First-principles data

1. Ba$_{5}$N$_{2}$SeS (Cm): HLE17 electron effective mass m* 0.66 m₀
2. NbHf$_{2}$LuO$_{8}$ (I-4m2): GGA-PBEsol (remark: doubtful: two programs disagree under PBEsol) electron effective mass m* 1.11 m₀
3. Nb$_{2}$LiKO$_{6}$ (Amm2): MS0 electron effective mass m* 0.62 m₀
4. ordered Ga$_{0.25}$Sc$_{0.75}$N (Imm2): r²SCAN electron effective mass m* 0.56 m₀
5. C6H4BrNO (P21), at 8 GPa: r2SCAN+D3(BJ) electron effective mass m* 3.08 m₀
6. HfGeO$_{4}$ (hafnium germanate) (I-4m2): mBJ electron effective mass m* 0.63 m₀
7. C$_{16}$H$_{48}$Ge$_{4}$Tl$_{2}$P$_{2}$ (P-1): r2SCAN+rVV10 electron effective mass m* 0.54 m₀
8. LiAgB2S4 (I-4), +2.25% shear strain between [110] and [001]: PBEsol+D3(BJ) electron effective mass m* 0.44 m₀
9. TeP$_{2}$O$_{6}$F$_{2}$ (P-3): r2SCAN+D3(BJ) electron effective mass m* 1.18 m₀
10. Al$_{4}$InSb$_{4}$As (I-4): rSCAN electron effective mass m* 0.30 m₀
11. C$_{18}$H$_{8}$N$_{4}$O$_{2}$ (C2/m), at a pressure of 2 GPa: HSE06+D3 (remark: doubtful) electron effective mass m* 1.25 m₀
12. corundum-type Ta$_{2}$Mg$_{4}$O$_{9}$, +1% (11-20) biaxial strain: GGA-PBEsol electron effective mass m* 1.18 m₀
13. GaNbO$_{4}$ (gallium orthoniobate) (C2/m), +0.75% uniaxial deformation along [100]: GGA-PBEsol electron effective mass m* 1.77 m₀
14. rosiaite-type lead metaantimonate, +0.75% uniaxial deformation along [1-100]: GGA-PBEsol electron effective mass m* 0.40 m₀
15. C17H15NS4 (P1): DFT-LDA electron effective mass m* 2.82 m₀
16. CuRbGe$_{2}$ (P4$_{2}$/mmc): r²SCAN (remark: doubtful: it relaxed to a cell whose proportions differ from the given one's by over 8%) electron effective mass m* 0.18 m₀
17. BaBiCuS3 (Cmcm): vdW-DF (remark: doubtful) electron effective mass m* 0.37 m₀
18. CdCa$_{2}$BaSi$_{2}$O$_{8}$ (P-3m1): r²SCAN electron effective mass m* 0.43 m₀
19. C$_{10}$H$_{2}$F$_{4}$O$_{2}$Se (P-1): HSE06+D3 electron effective mass m* 1.04 m₀
20. SnCaC$_{2}$O$_{6}$ (R-3), +3% (0001) biaxial strain: GGA-PBEsol (remark: doubtful) electron effective mass m* 1.17 m₀
21. MoZn$_{2}$O$_{4}$ (C2/c), +1.2% uniaxial deformation along [010]: GGA-PBEsol (remark: doubtful) electron effective mass m* 0.45 m₀
22. AuRb$_{3}$Ge$_{4}$ (Pmmn), fixed Cs$_{3}$AuGe$_{4}$ cell: DFT-LDA (remark: doubtful) electron effective mass m* 0.35 m₀
23. SnGeSe2 (Pm), +1.5% uniaxial strain along [010], other dimensions held: r2SCAN+rVV10 electron effective mass m* 0.34 m₀
24. orthorhombic SnWO$_{4}$, under +2.4% shear between [010] and [001]: r²SCAN electron effective mass m* 2.62 m₀
25. C4H10Cl2N10Zn (C2/c), +2.4% biaxial strain in the (001) plane: rVV10 (remark: doubtful: two programs disagree under rVV10) electron effective mass m* 6.92 m₀
26. PbBeZn2Te4 (P3m1, no. 156): HSE electron effective mass m* 0.73 m₀
27. In3Ga2As5 (C2), on the lattice of In3Ga2P5: GGA-PBEsol electron effective mass m* 0.03 m₀ [experimental value: Ga0.4In0.6As (alloy, F-43m): electron mass 0.038 m_e (300 K, n-type, n = 1e18 to 1e19 cm-3, infrared reflectivity)]
28. Ge$_{2}$N$_{2}$O (Imm2): PBEsol+D3(BJ) electron effective mass m* 0.33 m₀
29. C$_{2}$H$_{2}$N$_{6}$O$_{4}$ (P2$_{1}$/c), at a pressure of 6 GPa: HSE06+D3(BJ) electron effective mass m* 4.20 m₀
30. PbGe$_{2}$Cl$_{6}$ (C2/m), -3% uniaxial deformation along [100]: HSE electron effective mass m* 0.51 m₀
31. In$_{2}$Sc$_{2}$Al$_{3}$N$_{7}$ (I4/mmm): GGA-PBEsol electron effective mass m* 0.28 m₀
32. C6H6BrN (P21/m), at 6 GPa: PBEsol+D3 electron effective mass m* 2.63 m₀